First-principles data

1. rutile tin(IV) oxide (space group P42/mnm, #136), calcium substituting for tin (Ca_Sn): HSE06 hybrid DFT (remark: the carriers may be the host's own; a charge may not be stable) highest stable charge 1 e
2. ZnInGaO4 (space group R3m), Ta on In's site: r2SCAN with HSE06 band edges (remark: a further charge may be stable) highest stable charge 2 e, lowest stable charge 0.00 e
3. wurtzite CdS (space group P63mc), Sn on Cd's site: DD-RSH-CAM (remark: a further charge may be stable) highest stable charge 2 e, lowest stable charge 0.00 e
4. HfZrO4 (space group Cmmm), B on Zr's site: HSE06 hybrid DFT (remark: not checked against measurements) highest stable charge 3 e, lowest stable charge -1 e
5. ordered In0.75Al0.25As (space group P-43m, #215), tin substituting for arsenic (Sn_As), an ordered alloy: HSE06 hybrid DFT (remark: a charge may not be stable; not checked against measurements) highest stable charge 1 e
6. zinc blende aluminium arsenide, germanium substituting for arsenic (Ge_As): HSE06 hybrid DFT (remark: a charge may not be stable; not checked against measurements) highest stable charge 1 e
7. zinc blende Ge0.5Si0.5, tungsten interstitial defect (W_i): HSE06 hybrid DFT (remark: a lower state may be missing; a charge may not be stable; a further charge may be stable; this method missed its lab check) highest stable charge 1 e
8. ordered In0.125Al0.875N (space group Cm, #8), gadolinium substituting for indium (Gd_In), an ordered alloy: r2SCAN with HSE06 band edges highest stable charge 1 e, lowest stable charge 0.00 e
9. molybdenite (moly disulfide) (space group P63/mmc, #194), erbium substituting for molybdenum (Er_Mo): r2SCAN+rVV10 with HSE06 band edges (remark: this method missed its lab check) highest stable charge 0.00 e
10. HfO2 (space group Pca21), interstitial Mo: r2SCAN with HSE06 band edges (remark: a lower state may be missing; a further charge may be stable) highest stable charge 6 e, lowest stable charge 0.00 e
11. zinc blende boron monophosphide (space group F-43m, #216), copper interstitial defect (Cu_i): DD-RSH-CAM (remark: a lower state may be missing; this method missed its lab check) highest stable charge 1 e, lowest stable charge 0.00 e
12. 4H-carborundum (space group P63mc, #186), molybdenum interstitial defect (Mo_i): HSE06 hybrid DFT (remark: a lower state may be missing; this method missed its lab check) highest stable charge 3 e, lowest stable charge 0.00 e